DFT results

Formula & Space group & System & Theory & Remark & Integrated spin magnetization in the atom's Voronoi volume [electrons] \\
\hline
diamond cubic Si & Fd-3m & Sn on Si's site next to interstitial F, charge 0, spin 1/2, about Cs symmetry, nucleus: Sn with 1 F at 2.20 Å and 3 Si at 2.51 Å, part of the defect and with the most spin & PBEsol on HSE06 geometries & this charge is never the stable one; probably depends on the cell's size & 0.115 \\